Computed values

Q: What does PBEsol give for ordered Ga$_{0.2}$Al$_{0.8}$Sb (space group Cm)?
A: The mean distance from the Sb site to its 4 nearest neighbours is 2.667 Å.

Task: estimate the PBEsol result for Ga$_5$AlSb$_6$ (space group Pm).
Answer: mean distance from the Sb site to its 4 nearest neighbours 2.652 Å

Task: estimate the PBEsol result for In$_4$Ga$_2$SbAs$_5$ (space group C2).
Answer: mean distance from the Sb site to its 4 nearest neighbours 2.700 Å

Q: What does PBEsol give for SbGa2Al3N6 (space group Cm) (remark: doubtful: the cells may differ in a second way, such as a distortion that only some of them made, so their differences needn't come from the stated change)?
A: The mean distance from the Sb site to its 4 nearest neighbours is 2.222 Å.

Task: estimate the r2SCAN result for Al4SbN3 (space group Cm).
Answer: mean distance from the Sb site to its 4 nearest neighbours 2.762 Å

Task: estimate the r2SCAN result for InGa2AlSb4 (space group Cm).
Answer: mean distance from the Sb site to its 4 nearest neighbours 2.709 Å

Q: What does PBEsol give for InAl$_3$SbAs$_3$ (space group Cm)?
A: The mean distance from the Sb site to its 4 nearest neighbours is 2.669 Å.

Task: estimate the PBEsol result for Sb2Ga2PAs3 (space group Cm).
Answer: mean distance from the Sb site to its 4 nearest neighbours 2.811 Å

Task: estimate the PBEsol result for Zn3Sb2O8 (space group P21/c).
Answer: mean distance from the Sb site to its 4 nearest neighbours 1.949 Å

Task: estimate the PBE result for In$_2$GaSbN$_4$ (space group Cm).
Answer: mean distance from the Sb site to its 4 nearest neighbours 2.310 Å

Task: estimate the PBEsol result for Pt$_2$Bi$_3$Sb (space group P2$_1$).
Answer: mean distance from the Sb site to its 4 nearest neighbours 2.751 Å

Q: What does PBE give for SbGa$_3$Al$_2$N$_6$ (space group Cm)?
A: The mean distance from the Sb site to its 4 nearest neighbours is 2.252 Å.

Task: estimate the LDA result for SbGa$_2$AlN$_4$ (space group Pm).
Answer: mean distance from the Sb site to its 4 nearest neighbours 2.231 Å

Q: What does PBE give for InGaAl8Sb10 (indium gallium aluminum antimonide) (space group Cm)?
A: The mean distance from the Sb site to its 4 nearest neighbours is 2.715 Å.

Q: What does PBEsol give for In$_4$GaAlSb$_6$ (space group Cm)?
A: The mean distance from the Sb site to its 4 nearest neighbours is 2.770 Å.

Q: What does PBEsol give for ordered Ga$_{0.4}$Al$_{0.6}$Sb (space group C2)?
A: The mean distance from the Sb site to its 4 nearest neighbours is 2.658 Å.

Task: estimate the r2SCAN result for Ga$_2$AlSbAs$_2$ (space group Pm).
Answer: mean distance from the Sb site to its 4 nearest neighbours 2.612 Å

Task: estimate the PBE result for Al$_3$SbAs$_2$O$_{12}$ (space group C2).
Answer: mean distance from the Sb site to its 4 nearest neighbours 1.889 Å

Q: What does r2SCAN give for B$_2$SbAs (space group Pm)?
A: The mean distance from the Sb site to its 4 nearest neighbours is 2.233 Å.

Q: What does PBE give for Sb$_2$GaP$_2$As (space group Cm)?
A: The mean distance from the Sb site to its 4 nearest neighbours is 2.827 Å.